First-principles data

formula; case; method; remark; initial-state oxygen 1s core-electron binding energy minus its mean value in the film without defects [eV]; initial-state ΔBE(O 1s) vs. the same atom without the defect [eV]
low-density non-crystalline InGaZnO4 (mass density 5.24 g/cm³); "O atom (bonded to 2 In and 2 Zn; 2.90 Å from the defect) at an O vacancy (charge 0; the missing O was bonded to 2 In and 1 Zn; nearest metals In at 1.6 Å, In at 1.7 Å, Zn at 2.2 Å, Ga at 3.2 Å and Zn at 3.3 Å)"; DFT-r2SCAN; "not checked against measurements; a learned potential made the glass; with the core hole its sign may differ"; -0.18; 0.10